Formula, Space group, Case, Method, Result
IrO2, P42/mnm, -, r2SCAN, mean phonon frequency 438 cm-1; Debye temperature of the mean phonon frequency 839 K; widest phonon gap 134 cm-1; zero point energy 81.4 meV/atom; isochoric specific heat at 298 K 0.229 J/(g K)
CdPdF6, No. 148, -, r2SCAN, "rms displacement at 298 K (Cd, c) 0.113 Å; rms displacement at 298 K (Cd, perpendicular to c) 0.129 Å; rms displacement at 298 K (Pd, c) 0.096 Å; rms displacement at 298 K (Pd, perpendicular to c) 0.111 Å; rms displacement at 298 K (F, c) 0.148 Å; rms displacement at 298 K (F, perpendicular to c) 0.146 Å"
Ba2Nb2O7, No. 36, at 600 kelvin, r2SCAN, lattice thermal conductivity within one 100 nm grain (a) 2.5 W/(m K); lattice thermal conductivity within one 100 nm grain (b) 0.86 W/(m K); lattice thermal conductivity within one 100 nm grain (c) 1.3 W/(m K)
Na2W4O13, No. 12, -, r2SCAN, nearest neighbours (W–O) 1.73 Å; nearest neighbours (Na–O) 2.33 Å
Sr5As3F, I4/mcm, -, r²SCAN+rVV10 and r²SCAN, electron Frohlich coupling 1.12; electron polaron binding 23 meV; electron polaron mass 0.26 m_e; hole Frohlich coupling 1.82; hole polaron binding 38 meV; hole polaron mass 0.82 m_e
NiCrTiS4, No. 74, at 300 kelvin, r2SCAN, cubic forces at classical thermal displacements percent of harmonic 19; four phonon percent of heat carrying phonons scattering 8; tunnelling percent of conductivity 4
Al5C3N, No. 194, electrons in the conduction band, HSE06 with spin–orbit coupling, Seebeck coefficient at 900 K (doping 1e+21 per cm³) -75 μV/K
AgMg2InSe4, Cm, at 300 K, r²SCAN+rVV10, median free path (heat carriers) 6.2 nm; median speed (heat carriers) 1.5 km/s; median lifetime (heat carriers) 4.1 ps